Simulation summary

DFT (PBEsol) predicts that Y4PtNi3 (I4/mmm) has a frequency of the lowest Γ-point optical mode (negative values denote imaginary frequencies) of 45.46 cm⁻¹.